Calculated properties

Calculations on an α-In2Se3-type monolayer of Ga2Se2Te (Se-Ga-Se-Ga-Te from the bottom) (the polar form is the one with its fourfold metal below, in the reversed form with its fourfold metal above, on the polar form's lattice) with r2SCAN+rVV10 (remark: not checked against measurements) yield a shortest Ga–Se interatomic distance for Ga with 6 neighbours of 2.55 Å, a largest Ga–Se interatomic distance for Ga with 6 neighbours of 2.75 Å, a Ga–Se separation, Ga with coordination 4 of 2.33 Å and a Ga–Te separation, Ga with coordination 4 of 2.61 Å.